DFT results

- InGaZnO$_{4}$ with an amorphous structure, In atom (neighbours O at 2.10, 2.10, 2.12, 2.21, 2.29 and 2.40 Å; nearest metal Ga at 2.90 Å), pristine, quenched model 5: LAK ΔSCF on r²SCAN geometries (remark: not checked against measurements; a learned potential made the glass) In 3d XPS binding energy shift vs. the mean over In atoms in the defect-free film 0.01 eV
- amorphous SiO$_{2}$ on an amorphous InGaZnO$_{4}$ substrate (structural model 2), In atom (bonded to 5 O at 2.00 to 2.47 Å; 0.1 Å into the amorphous InGaZnO4 from the interface) in a stack: r²SCAN ΔSCF on HSE06 geometries (remark: atoms' shifts narrowly missed their lab check; one small model of the interface) core-level shift (CLS) of In 3d from its mean binding energy at interior sites of the amorphous InGaZnO$_{4}$ 0.42 eV
- amorphous indium gallium zinc oxide with an atomic ratio of In:Ga:Zn = 2:1:2, In atom (neighbours O at 2.07, 2.08, 2.14, 2.17 and 2.23 Å; nearest metal In at 3.26 Å), pristine, quenched model 2: r²SCAN ΔSCF (remark: not checked against measurements; a learned potential made the glass) In 3d XPS binding energy shift vs. the mean over In atoms in the defect-free film -0.01 eV
- amorphous indium gallium zinc oxide with an atomic ratio of In:Ga:Zn = 1:2:1, In atom (neighbours O at 2.08, 2.08, 2.14, 2.19 and 2.20 Å; nearest metal Ga at 3.23 Å), pristine, quenched model 3: LAK ΔSCF on r²SCAN geometries (remark: not checked against measurements; a learned potential made the glass) In 3d XPS binding energy shift vs. the mean over In atoms in the defect-free film 0.36 eV
- amorphous In-Zn oxide (In:Zn = 1:1), In atom (neighbours O at 2.11, 2.15, 2.26 and 2.28 Å; H at 1.76 Å; nearest metal Zn at 3.00 Å; 1.76 Å from the defect) at an O vacancy holding one H (charge +1; as H on metal; the missing O was bonded to 3 In and 1 Zn; nearest metals In at 2.0 Å, In at 2.3 Å, In at 2.5 Å, Zn at 2.6 Å and Zn at 2.6 Å): r²SCAN ΔSCF (remark: not checked against measurements; a learned potential made the glass; without the cell's charged background, about 0.2 eV higher per unit of positive charge) In 3d XPS binding energy shift vs. the mean over In atoms in the defect-free film 0.02 eV
- amorphous In-Zn-O with In:Zn = 1:3, In atom (with a share of the trapped electrons; neighbours O at 2.09, 2.22, 2.25 and 2.47 Å; nearest metal Zn at 2.91 Å; 3.88 Å from the defect) at an O vacancy holding one H (charge -1; as H on metal; the missing O was bonded to 1 In and 3 Zn; nearest metals Zn at 2.0 Å, Zn at 2.1 Å, Zn at 2.4 Å, In at 2.5 Å and Zn at 3.1 Å): LAK ΔSCF on r²SCAN geometries (remark: not checked against measurements; a learned potential made the glass; it may ionize in a larger cell; metals trap two of the electrons, and in HSE06 such forms are almost never as stable as charge +1; includes a lasting rearrangement of the glass; without the cell's charged background, about 0.2 eV higher per unit of positive charge) In 3d XPS binding energy shift vs. the mean over In atoms in the defect-free film -0.71 eV
- amorphous indium gallium zinc oxide with an atomic ratio of In:Ga:Zn = 3:2:1, metal with a share of the trapped electrons at an O vacancy holding one H (charge -1; with two electrons trapped on metals): LAK ΔSCF on r²SCAN geometries (remark: not checked against measurements; a learned potential made the glass; without the cell's charged background, about 0.2 eV higher per unit of positive charge; most sites may ionize in a larger cell; some sites include a lasting rearrangement of the glass; most sites are probably less stable than at charge +1) average In 3d binding energy shift for 9 sites occupied by In, with respect to the In average in the defect-free film -0.54 eV, In 3d CLS (min. of 9 In sites, site BE minus average In BE in the defect-free film) -0.98 eV, In 3d core-level binding energy shift relative to the In average in the defect-free film (maximum over 9 sites where the atom is In) -0.07 eV
- amorphous indium gallium zinc oxide with an atomic ratio of In:Ga:Zn = 1:3:6, In atom (neighbours O at 2.11, 2.14, 2.18, 2.22, 2.23 and 2.30 Å; nearest metal Zn at 3.13 Å; 2.89 Å from the defect) at interstitial H (charge +1; as a hydroxyl; nearest metals Ga at 2.3 Å, Zn at 2.5 Å, In at 2.6 Å, In at 2.9 Å and Ga at 2.9 Å): LAK ΔSCF on r²SCAN geometries (remark: not checked against measurements; a learned potential made the glass; without the cell's charged background, about 0.2 eV higher per unit of positive charge) In 3d XPS binding energy shift vs. the mean over In atoms in the defect-free film 0.14 eV
- amorphous indium gallium zinc oxide with an atomic ratio of In:Ga:Zn = 3:1:2, In atom (neighbours O at 2.06, 2.08, 2.08, 2.19 and 2.52 Å; nearest metal In at 3.01 Å; 2.3 Å from the defect) at an O vacancy (charge +2; the missing O was bonded to 1 In and 3 Zn; nearest metals Zn at 2.2 Å, In at 2.3 Å, Zn at 2.5 Å, Zn at 2.5 Å and Zn at 3.4 Å): HSE06 ΔSCF on r²SCAN geometries (remark: not checked against measurements; a learned potential made the glass; without the cell's charged background, about 0.2 eV higher per unit of positive charge) In 3d XPS binding energy shift vs. the mean over In atoms in the defect-free film 0.79 eV
- amorphous indium gallium zinc oxide with an atomic ratio of In:Ga:Zn = 2:3:1, In atom (with a share of the trapped electrons; neighbours O at 2.15, 2.17, 2.18, 2.22 and 2.31 Å; nearest metal Ga at 2.84 Å; 2.53 Å from the defect) at an O vacancy holding one H (charge -1; as H on metal; the missing O was bonded to 1 In and 2 Ga; nearest metals Ga at 1.6 Å, Ga at 2.2 Å, In at 2.5 Å, Ga at 2.7 Å and Ga at 3.5 Å): HSE06 ΔSCF on r²SCAN geometries (remark: not checked against measurements; a learned potential made the glass; it may ionize in a larger cell; metals trap two of the electrons, and in HSE06 such forms are almost never as stable as charge +1; without the cell's charged background, about 0.2 eV higher per unit of positive charge) In 3d XPS binding energy shift vs. the mean over In atoms in the defect-free film -0.17 eV
- amorphous indium gallium zinc oxide with an atomic ratio of In:Ga:Zn = 10:1:1, In atom (neighbours O at 2.06, 2.09, 2.12, 2.15 and 2.17 Å; nearest metal In at 3.23 Å; 3.88 Å from the defect) at interstitial H (charge +1; as a hydroxyl; nearest metals Ga at 2.4 Å, In at 2.6 Å, In at 2.9 Å, In at 3.1 Å and In at 3.3 Å): LAK ΔSCF on r²SCAN geometries (remark: not checked against measurements; a learned potential made the glass; includes a lasting rearrangement of the glass; without the cell's charged background, about 0.2 eV higher per unit of positive charge) In 3d XPS binding energy shift vs. the mean over In atoms in the defect-free film 0.13 eV
- amorphous indium gallium zinc oxide with an atomic ratio of In:Ga:Zn = 4:2:3, In atom (neighbours O at 2.09, 2.12, 2.12, 2.17, 2.18 and 2.29 Å; nearest metal In at 2.92 Å), pristine, quenched model 5: HSE06 ΔSCF on r²SCAN geometries (remark: not checked against measurements; a learned potential made the glass) In 3d XPS binding energy shift vs. the mean over In atoms in the defect-free film -0.10 eV